{"compound": "FeCo2Ni2", "space_group": "R3m, #160", "system": "-1.5% (0001) biaxial strain", "method": "HSE06", "N(E) within ~0.2 eV of E_F [states/eV per atom]": 0.294, "spin polarization ratio near the Fermi energy [%]": -27.72, "maximum spin magnetic moment on a single atom [Bohr magnetons]": 3.145}
{"compound": "Na2FeGeS4", "space_group": "C2", "system": "spins parallel", "method": "HSE06", "maximum spin magnetic moment on a single atom [Bohr magnetons]": 3.455}
{"compound": "MgSnSi2O7", "space_group": "C2, #5", "method": "rigid-ion Morse (force field)", "V/N [A^3/atom]": 11.5}
{"compound": "BaAg2TlSe4", "space_group": "I-42m, #121", "method": "PBEsol", "lowest zone-centre optic mode frequency (negative when imaginary) [cm^-1]": 34.92}